First-principles data

formula & space group & system & method & lowest zone-center optical phonon frequency (negative if imaginary) [cm-1] \\
\hline
In2CS & P3m1 & +2% biaxial strain in the (0001) plane & PBEsol & 66.10 \\